monoclinic IGZO (InGaZnO4) (space group P2/m), Sn_Ga-O_i pair, Ga and Zn ordered in rows, charge 0, spin 1/2, about C1 symmetry, nucleus: O with 2 Zn at 1.98 Å, 1 O at 2.14 Å, 1 Ga at 2.21 Å and 1 Sn at 2.21 Å, part of the defect, 2.14 Å from the atom with the most spin by HSE06 hybrid DFT (remark: this charge is never the stable one) → principal component of A(¹⁷O) with the smallest absolute value -2.06 MHz, principal component of A(¹⁷O) with the second-largest magnitude -3.77 MHz, largest-magnitude principal value of the ¹⁷O hyperfine tensor -193 MHz, core spin-polarisation contribution to A_iso(¹⁷O) 54.9 MHz
wurtzite GaN (space group P63mc), interstitial F, charge +1 by r2SCAN meta-GGA → Bader charge of one N atom 1.5 Å from the defect center -0.81 e, Bader charge of one Ga atom 1.9 Å from the defect center 1.68 e, Bader charge of one Ga atom 2.4 Å from the defect center 1.64 e, Bader charge of one Ga atom 2.5 Å from the defect center 1.64 e, Bader charge of one N atom 2.5 Å from the defect center -1.60 e, Bader charge of one N atom 2.6 Å from the defect center -1.60 e
monoclinic hafnium oxide (space group P21/c), Co_i, in its lowest form at each charge by DD-r²SCAN (remark: the supercell may bias an open shell's anisotropy; not checked against measurements) → linear strain dependence of the formation energy under in-plane biaxial tension on (001), defect charge +3, Fermi level pinned at the valence band edge -109 meV/%, strain coefficient of the formation energy for uniaxial stress along [100], tension positive, charge state q = +3, E_F = VBM 11 meV/%
the reaction CHNH2* → CNH2* + H* on Ru(10-15) by RPBE//rev-vdW-DF2 (remark: not checked against measurements) → surface reaction energy ΔE, each adsorbate in its own cell -0.39 eV